According to r2SCAN+U, triclinic Rb$_{2}$Pu$_{3}$AsO$_{12}$ (space group P$\bar{1}$, #2) has a magnetization of 0.26 T. At the r2SCAN meta-GGA level, orthorhombic scandium platinum silicide (Sc$_{2}$Pt$_{2}$Si$_{3}$) (space group Cmcm, #63) shows an unscreened intraband plasma energy of 2.54 eV, a minimum unscreened ħω_p over polarizations of 1.90 eV, a lowest plasmon energy ħω_pl of 18.59 eV, a solar absorptance of an opaque sample of 50 %, a luminous transmittance of a 10 nm thick film of 24 % and a width of the hyperbolic frequency range of 0.00 eV. According to r2SCAN meta-GGA, rhombohedral intermetallic Sc$_{3}$Ni$_{4}$Zn (space group R$\bar{3}$m, #166) has a V$_{zz}$(Zn) of 0.17 ×10²¹ V/m², an EFG asymmetry (Zn) of 0.00, a magnitude of e²qQ/h at the Zn site of 0.511 MHz and a highest nuclear quadrupole resonance frequency of zinc of 0.153 MHz. At the r2SCAN+U level, trigonal rubidium iron molybdate (space group P$\bar{3}$, #147) shows an energy above the ground-state hull of 0.0 meV/atom and a mass density of 3.72 g/cm^3. According to r2SCAN meta-GGA, orthorhombic neptunium iron carbide (NpFeC$_{2}$) (space group Amm2, #38) has an abs(m$_{spin}$) on Np (SOC) of 3.03 μB and an abs(m$_{spin}$) on Fe (SOC) of 1.58 μB. According to r2SCAN meta-GGA, monoclinic cadmium disulfate (space group P2$_{1}$/c, #14) has a Pugh ratio (K/G) of 1.37, a longitudinal sound velocity of 3.44 km/s, a transverse elastic wave velocity v$_{t}$ of 2.09 km/s, a v$_{m}$ of 2.31 km/s, a θ$_{D}$ of 285 K and a κ$_{ph}$,min of 0.73 W m-1 K-1. At the GW (G0W0@r2SCAN) level, tetragonal rubidium platinum hydride (Rb$_{3}$PtH$_{5}$) (space group P4/mbm, #127) shows a calculated smallest direct band-gap energy E$_{g}$,dir of 5.70 eV, a spectral weight of the quasiparticle peak at the VBM of 0.78, a QP weight at the CBM of 0.84, a calculated band gap with SOC of 5.12 eV and a calculated smallest same-k valence-to-conduction gap with SOC of 5.49 eV. According to r2SCAN+U+rVV10, monoclinic manganese gold chloride (MnAuCl$_{4}$) (space group C2/c, #15) has an effective electron mass at 12° to the [10$\bar{1}$] direction of 4.3 mₑ, an effective electron mass at 19° to the [101] direction of 9.1 mₑ and an electron effective mass along b of 12 mₑ. According to r2SCAN meta-GGA, LiYb2OsO6 (space group P21/c) has an electron DOS effective mass of 17 mₑ, an effective density of states at the conduction band edge at 300 K of 1.7e+21 per cm³, a gap to the next-higher conduction band in the same spin channel of 0.05 eV, an effective mass of a hole (m*$_{h}$) of 5.0 mₑ, a hole DOS mass m$_{dh}$ of 11 mₑ and a valence band effective density of states N$_{v}$ at 300 K of 8.8e+20 per cm³. At the r2SCAN+rVV10 shifted to the HSE06 gap level, In4(P2S6)3 (space group P21/c) shows a calculated absorption edge offset above E$_{g}$ of 0.58 eV, a direct-transition absorption onset at α = 10 × 10⁴ cm⁻¹ of 3.49 eV, a direct contribution to the absorption coefficient at 589 nm of 0.00 per μm and an ideal solar cell efficiency η (thickness L = 0.5 μm, direct absorption) of 3.9 %. At the r2SCAN+rVV10 level, triclinic C$_{26}$H$_{24}$Cd$_{2}$N$_{6}$O$_{14}$ (space group P$\bar{1}$, #2) shows a V$_{zz}$(Cd) of -11.0 ×10²¹ V/m² and an EFG asymmetry (Cd) of 0.20. According to r2SCAN meta-GGA, monoclinic barium gold germanide (BaAu$_{11}$Ge) (space group C2/m, #12) has a mean Ba Bader volume of 23.7 Å³, a mean Au Bader volume of 19.9 Å³ and a mean Ge Bader volume of 14.7 Å³.